Simulation summary

PBEsol predicts that HfMn3P2 (I4mm) has a c13 of 116.6 GPa, a c33 of 323.6 GPa, a c44 of 85.04 GPa, a largest atomic spin magnetic moment of 2.912 μB, a ν_VRH of 0.279 and a longitudinal sound velocity v_l (polycrystalline) of 5.930 km s⁻¹.
PBEsol gives MgCdHg2S4 (P3m1) a c13 of 43.64 GPa, a c33 of 90.14 GPa, a c44 of 14.21 GPa, a ν_VRH of 0.374, a longitudinal sound velocity v_l (polycrystalline) of 3.795 km s⁻¹ and a shear sound speed (polycrystalline) of 1.704 km s⁻¹.
HSE06+D3(BJ) predicts that hexagonal ordered GaSe0.75S0.25 (P63mc, no. 186) has a c13 of 12.82 GPa, a c33 of 47.16 GPa, a c44 of 12.71 GPa and a ν_VRH of 0.241.
PBEsol predicts that Si3Ge11 (R3m) has a c13 of 30.46 GPa, a c33 of 159.3 GPa, a c44 of 47.23 GPa, a ν_VRH of 0.211, a calculated Vickers hardness (empirical relation) of 7.939 GPa and a longitudinal sound velocity v_l (polycrystalline) of 5.507 km s⁻¹.
PBEsol gives Sc3C (R-3m) a c13 of 26.35 GPa, a c33 of 134.9 GPa, a c44 of 10.01 GPa, a direction-averaged Drude plasma frequency of 2.352 eV, a ħω_p,ab of 2.431 eV and a ħω_p,c of 2.186 eV.
PBEsol gives tetragonal ZnNi2Au (I-4m2, no. 119) a c13 of 164.8 GPa, a c33 of 231.5 GPa, a c44 of 78.41 GPa, a direction-averaged Drude plasma frequency of 4.691 eV, a ħω_p,ab of 4.516 eV and a ħω_p,c of 5.023 eV.
PBEsol gives KSnGaF6 (P312) a c13 of 43.07 GPa, a c33 of 57.02 GPa, a c44 of 23.04 GPa and a ν_VRH of 0.426.
PBEsol predicts that tetragonal TiHf2Ag (P4/mmm, no. 123) has a c13 of 108.2 GPa, a c33 of 158.8 GPa, a c44 of 76.72 GPa, a ν_VRH of 0.318, a longitudinal sound velocity v_l (polycrystalline) of 4.097 km s⁻¹ and a shear sound speed (polycrystalline) of 2.117 km s⁻¹.